DFT results

Compound, Symmetry, Method, ΔEf [eV/atom], measured
Cu6AuGe, P-6m2, r2SCAN+rVV10, -0.01, -
CuInGeS4, I-4, r²SCAN, -0.55, -
Fe2CoSi, "P4/nmm, tetragonal", r²SCAN, -0.33, -
Ba3OSe2, "C2/c, monoclinic", r2SCAN+rVV10, -2.47, -
Hf2CoIn, "C2/m, monoclinic", r2SCAN+rVV10, -0.30, -
Lu4Pb2C, "I4/mmm, tetragonal", r²SCAN, -0.71, -
NaRh4Ge6, "I-42m, tetragonal", r²SCAN, -0.43, -
Sc2NiIn2Sn4, "Cmmm, orthorhombic", r2SCAN+rVV10, -0.41, -
Bi13O20, "P23, cubic", r2SCAN+rVV10, -1.31, -
Rh2Pd13, P-1, PBEsol, 0.03, -
Ag8Zn3Sc4TiF28, "Pm, monoclinic", r²SCAN, -2.75, -
C, "Immm, orthorhombic", HSE06+D3, 0.43, "C (diamond, Fd-3m): formation enthalpy = 1.9 kJ/mol, or 0.0197 eV/atom (from graphite)"